We ran TASK on an O vacancy with added H near the interface of orthorhombic Hf0.5Zr0.5O2(100) on amorphous SiO2 (at a depth of 5.9 Å in orthorhombic Hf0.5Zr0.5O2, measured from interface 1) (remark: one site in one model; the same calculation in HSE06 missed its lab check) and found that its transition level above valence band of orthorhombic Hf0.5Zr0.5O2 (+1/-1) is 4.48 eV.